Computed values

[HSE06] sinoite (Si₂N₂O), P(Si)–Hᵢ complex, charge +1, spin 1/2, about C1 symmetry, nucleus: P with 1 O at 1.55 Å and 3 N at 1.64 Å, part of the defect, 3.09 Å from the atom with the most spin (remark: this charge is never the stable one): local spin population from Voronoi analysis = 0.000 electrons